Tl2AgHg2Br8 [C2/m, monoclinic]; r²SCAN+rVV10; enthalpy of formation: -0.63 eV atom⁻¹
C15H10ClNO2 [P-1, triclinic]; r²SCAN+rVV10; energy spacing of the two uppermost valence bands: 0.09 eV
Cs2NaPuCl6 [I4/m, tetragonal]; r²SCAN+U; computed E_g (direct): 2.06 eV; computed electronic band gap E_g with SOC included: 1.91 eV
LaRhGeN [P4/nmm, tetragonal]; DFT-r2SCAN (remark: metallic, and in good metals electrons carry most of the heat); Pugh's ratio B/G: 2.29; P-wave velocity V_P: 5.36 km s⁻¹; shear wave velocity: 2.82 km s⁻¹; mean acoustic wave velocity: 3.15 km s⁻¹; Θ_D: 363 K; minimum lattice thermal conductivity: 0.91 W/mK
Bi5Al3Br12 [R-3c, rhombohedral]; r²SCAN shifted to the HSE06 gap + spin-orbit coupling; computed optical absorption onset relative to E_g: 0.02 eV; photon energy at which the direct absorption coefficient reaches 10 μm⁻¹: 2.67 eV; coefficient of direct absorption for 589 nm light: 3.4 per μm; theoretical maximum power conversion efficiency of a 0.5 μm thick solar cell from direct absorption: 21.0 %
La3Au7Si4 [C2/m]; DFT-r2SCAN; ρλ along the worst axis: 36.4 ×10⁻¹⁶ Ω m²
Fr2ThBr6 [Fm-3m, cubic]; r²SCAN+rVV10; energy spacing of the two uppermost valence bands: 0.00 eV
Hf3In [Pm-3m]; DFT-r2SCAN; imaginary part of the interband dielectric function at 0.5 eV: 54; imaginary part of the interband dielectric function at 0.75 eV: 55; imaginary part of the interband dielectric function at 1 eV: 58; imaginary part of the interband dielectric function at 1.25 eV: 42; imaginary part of the interband dielectric function at 1.5 eV: 32; imaginary part of the interband dielectric function at 2 eV: 21
B2TeO6 [P2_1/c, monoclinic]; DFT-HSE06; computed E_g (direct): 5.26 eV; computed electronic band gap E_g with SOC included: 5.24 eV; computed min. direct gap (incl. SOC): 5.26 eV
InSn2 [C2/m, monoclinic]; DFT-r2SCAN; average Bader volume per In atom: 25.8 Å³; average Bader volume per Sn atom: 27.5 Å³
ordered Ba2NBr0.5Cl0.5 [R-3m, rhombohedral]; r²SCAN+rVV10; distance between the nearest barium and nitrogen atoms: 2.78 Å; distance between the nearest barium and chlorine atoms: 3.31 Å; distance between the nearest barium and bromine atoms: 3.43 Å
ordered K0.5Na0.5CeS2 [Imma, orthorhombic]; r²SCAN+rVV10; average volume per atom: 26.3 Å³/atom
Ti2Pt9Cu [P4/mmm, tetragonal]; DFT-r2SCAN; real part ε_1 of the complex permittivity for 633 nm light: 2.9; imaginary part of the dielectric constant at a wavelength of 633 nm: 41
Cs2KNaSe2 [Ibam]; r²SCAN+rVV10; average electron effective mass: 0.29 m_0
BaNbVO6 [P3, trigonal]; DFT-r2SCAN; distance between the nearest vanadium and oxygen atoms: 1.75 Å; distance between the nearest niobium and oxygen atoms: 1.87 Å; distance between the nearest barium and oxygen atoms: 2.68 Å
CsTl2PaI8 [P2/m, monoclinic]; r²SCAN+rVV10; number of electrons in occupied 5f states per Pa atom: 1.7; DOS-weighted average of E − E_VBM over occupied Pa 5f states: -1.64 eV; number of electrons in occupied 5p states per I atom: 5.2; DOS-weighted average of E − E_VBM over occupied I 5p states: -1.84 eV